DFT results

| Formula | Space group | Case | Theory | Result |
|---|---|---|---|---|
| hexagonal RbY2InS4 | P-6m2 | - | r2SCAN | unit-cell edge length a 4.021 Å; cell parameter along the c axis 15.17 Å; mass density 3.959 g/cc; ⟨dNN⟩ 2.887 Å; d_min(Y–first shell) 2.760 Å; longest Y–X distance (X = first-shell neighbor) 2.760 Å |
| orthorhombic InGa2N2As | Imm2 | - | r2SCAN | unit-cell edge length a 3.489 Å; unit-cell edge length b 3.629 Å; cell parameter along the c axis 15.13 Å; mass density 6.192 g/cc; ⟨dNN⟩ 2.103 Å; average distance from As to its 4 nearest neighbors 2.460 Å |
| orthorhombic RbHS | Cmcm | pressurized to 1.5 GPa | r2SCAN | unit-cell edge length a 4.898 Å; unit-cell edge length b 6.720 Å; cell parameter along the c axis 8.586 Å; mass density 2.786 g/cc; ⟨dNN⟩ 1.997 Å; d_min(Rb–first shell) 3.298 Å |
| monoclinic KTl2InBr4 | P2/m | - | r2SCAN | unit-cell edge length a 8.146 Å; unit-cell edge length b 4.697 Å; cell parameter along the c axis 8.159 Å; mass density 4.975 g/cc; ⟨dNN⟩ 3.310 Å; lattice parameter β (conventional cell) 109.3 ° |
| Mg3SnO | Pm-3m | - | r2SCAN | unit-cell edge length a 4.346 Å; mass density 4.200 g/cc; ⟨dNN⟩ 2.353 Å |
| tetragonal TaPO5 | P4/nmm | pressurized to 5 GPa | r2SCAN | unit-cell edge length a 6.402 Å; cell parameter along the c axis 3.937 Å; mass density 6.008 g/cc; ⟨dNN⟩ 1.606 Å; d_min(O–first shell) 1.522 Å; longest O–X distance (X = first-shell neighbor) 1.818 Å |
| trigonal TlSiS3 | P-31m | - | r²SCAN+D3(BJ) | unit-cell edge length a 6.322 Å; cell parameter along the c axis 6.548 Å; mass density 4.816 g/cc; ⟨dNN⟩ 2.253 Å; d_min(Si–first shell) 2.126 Å; longest Si–X distance (X = first-shell neighbor) 2.297 Å |
| Ca2PtAuP2 | P-6m2 | +3% biaxial strain in the (001) plane | r2SCAN | unit-cell edge length a 4.093 Å; cell parameter along the c axis 8.533 Å; mass density 6.988 g/cc; ⟨dNN⟩ 2.613 Å; d_min(Pt–first shell) 2.371 Å; longest Pt–X distance (X = first-shell neighbor) 2.406 Å |